Calculations on amorphous Ge22Te58Se20 with r²SCAN with HSE06's shift (remark: a learned potential made the glass) yield a refractive index at a wavelength of 1550 nm of 3.732.